Computed values

O diffusion in bulk Rh / rev-vdW-DF2 (remark: the same calculation in r2SCAN missed its lab check) / diffusion activation energy Q, including any defect formation: 1.42 eV